First-principles data

crystal & space group & case & theory & minimum Na–O interatomic distance in charge state +3 [Å] & magnitude of the Na displacement from its lattice site for defect charge +3 [Å] & minimum Na–O interatomic distance in charge state +2 [Å] & magnitude of the Na displacement from its lattice site for defect charge +2 [Å] & minimum Na–O interatomic distance in charge state +1 [Å] & magnitude of the Na displacement from its lattice site for defect charge +1 [Å] \\
\hline
ZrSiO$_4$ & I4$_1$/amd, no. 141 & Na-for-Zr substitution (Na$_{\mathrm{Zr}}$) & DD-RSH-CAM & 2.13 & 0.14 & 2.00 & 0.37 & 2.14 & 0.23 \\